Ga1 Pd7 Te2 in I4/mmm, No. 139; r2SCAN; imaginary dielectric function ε2 (interband only) at 0.5 eV 30; imaginary dielectric function ε2 (interband only) at 0.75 eV 59; imaginary dielectric function ε2 (interband only) at 1 eV 55; imaginary dielectric function ε2 (interband only) at 1.25 eV 35; imaginary dielectric function ε2 (interband only) at 1.5 eV 35; imaginary dielectric function ε2 (interband only) at 2 eV 20
Cu1 P1 Zn1 in P3m1, No. 156; r2SCAN; closest Cu–P contact distance 2.26 angstrom; closest Zn–P contact distance 2.32 angstrom